Simulation summary

| Crystal | Symmetry | Method | Adsorption energy of O by BEEF-vdW [eV] |
|---|---|---|---|
| Hf5BSb3(10-10) surface | P63/mcm, No. 193 | BEEF-vdW, on RPBE's structures | -2.92 |